DFT results

r2SCAN molecular dynamics run on indium gallium zinc oxide, O knock-on, layered, Ga/Zn-ordered structure, axes b < a < c, bonded to 3 In and 1 Zn, 182-atom cell at 0 K, kicked along [0.04 1 0.49], 31° from pointing at a bonded neighbour, on a line that passes 1.1 Å from the O atom 2.6 Å ahead, one trajectory after a recoil of 20.6 eV (remark: may be off, as a trajectory didn't conserve energy well) finished: shortest In-In interatomic distance in the supercell during the trajectory = 2.78 Å, minimum In–O distance reached in the cell = 1.48 Å, minimum In–Zn distance reached in the cell = 3.21 Å, shortest O-O interatomic distance in the supercell during the trajectory = 1.66 Å, minimum O–Zn distance reached in the cell = 1.69 Å, shortest Zn-Zn interatomic distance in the supercell during the trajectory = 2.79 Å